formula	symmetry	case	theory	remark	result
PtSnNbTe6	R3	biaxially strained by +1% in the (0001) plane	optB88-vdW	doubtful	N(E) within ~0.2 eV of EF 0.476 states/eV per atom
ordered ScP0.25As0.25Sb0.5	P2/m	-	DFT (r2SCAN)	-	formation enthalpy -1.36 eV atom⁻¹
C8H9BrN2O3	P-1	-	r2SCAN+D3(BJ)	doubtful	hole eff. mass (directional harmonic avg.) 4.666 m₀
CuCaO2	P2_1/m	external pressure of 2 GPa	r2SCAN+D3(BJ)	-	mean atomic volume 11.9 Å³/atom
PdIrLa	Imma	-	DFT-PBEsol	-	N(E) within ~0.2 eV of EF 0.645 states/eV per atom
La2Ir5PtCd	Cm	-	DFT (r2SCAN)	-	minimum distance from La to its nearest neighbors 3.002 Å; d_max from La to its first coordination shell 3.936 Å
Mn3C	Pnma	-	DFT-PBEsol	-	N(E) within ~0.4 eV of EF 1.127 states/eV per atom
Cu5Ti	F-43m	-	DFT-PBEsol	-	N(E) within ~0.2 eV of EF 0.705 states/eV per atom; GH 69.68 GPa; modulus of elasticity (Hill average) 182.8 GPa; second-order elastic constant C11 238.2 GPa; second-order elastic constant C12 123.1 GPa; second-order elastic constant C44 79.17 GPa